Simulation summary

1. aqueous conversion of [AlF2(OH)(H2O)3] (octahedral, singlet) to [AlF2(OH)(H2O)] (tetrahedral, singlet), stoichiometry completed with H₂O(l): r²SCAN-D4/SMD//B3LYP-D4 with no outer waters (remark: not checked against measurements) standard Gibbs energy change at 25 °C -2.0 kJ/mol
2. aqueous conversion of [Cu(OH)(H2O)5]⁺ (octahedral, doublet) to [Cu(OH)(H2O)4]⁺ (square pyramidal, doublet), stoichiometry completed with H₂O(l): LC-ωPBE-D3(BJ)/SMD//B3LYP-D4 with no outer waters (remark: not checked against measurements) standard Gibbs energy change at 25 °C -4.8 kJ/mol